Simulation summary

According to DFT-r2SCAN, CePdSb (P6₃/mmc) has a volume of 24.9 Å³ per atom.

According to DFT-HSE06, Cu2ZrSe3 (C2/m) has a computed least direct gap of 1.28 eV and a computed band gap with spin-orbit coupling of 0.94 eV.

According to a search for surface states (r²SCAN), Ag₃GeP₇ (P2₁/m) has a computed reach of empty surface states into the gap of 0.02 eV, a computed reach of filled surface states into the gap of 0.02 eV and a computed part of the gap that surface states fill of 0.04 eV.

According to r²SCAN+U, the (21-31) surface of Y3VO6 (R-3) has an adsorption energy of NH3 on a metal or metalloid ion of -1.13 eV.

According to DFT-r2SCAN, Zn2Ga2O5 (R3m) has a flatness of the equilibrium shape of 1 and a mean surface energy of the equilibrium shape of 1.22 J/m².

According to DFT-r2SCAN, Cu₁₁In₉ (P2/m) has a formation energy of -0.05 eV per atom.

According to DFT-r2SCAN, a (101)-oriented Co₂MnGe surface (P4/mmm) has a surface energy of 2.08 J/m².

According to r²SCAN, against HSE06's band edges, a native O interstitial in Ba₇SrTi₈O₂₄ (I4mm) has a defect's donor level, below the conduction-band bottom of 2.43 eV, a defect's acceptor level, above the valence-band top of 2.38 eV and a defect's deepest level, from the nearer band edge of 0.94 eV.

According to DFT-r2SCAN, YTi₂Pd₉ (P4/mmm) has a density of 10.18 g/cm³, an energy above competing phases of -2 meV/atom, a cohesive energy of 4.94 eV/atom and a states at Fermi level of 0.14 per eV per atom.

According to G₀W₀@r²SCAN, jadeite (NaAlSi2O6) (C2/c) has a computed band gap by G0W0 of 9.24 eV.

According to DFT-r2SCAN, Ti₄N₅ (I4/m) has a density of 4.74 g/cm³, an energy above competing phases of 43 meV/atom, a cohesive energy of 6.46 eV/atom and a states at Fermi level of 0.22 per eV per atom.

According to DFT-PBEsol, Zr₄TiSiSb₂ (I4/mcm) has a density of 7.24 g/cm³, an energy above competing phases of -28 meV/atom and a states at Fermi level of 0.78 per eV per atom.